YbZnPb (space group P6_3mc, no. 186); r²SCAN (remark: doubtful); ΔH_f -0.48 eV atom⁻¹
RuIr3O8 (space group Immm, no. 71), neutral native oxygen interstitial, 24-atom cell; r²SCAN; largest host-atom relaxation distance 0.656 Å